Calculations on SnMoS4 [P-6m2] (+4.5% uniaxial strain along [0001], other dimensions held) with PBE+D3(BJ) yield an E(ε) − E(0) of 4.355 meV/atom and a uniaxial stress σ (positive in tension) of 1.548 GPa.
Calculations on M-type lutetium tantalate [C2/c] with GGA-PBE yield a relative total energy (P-4m2 phase taken as zero) of -192.7 meV/atom.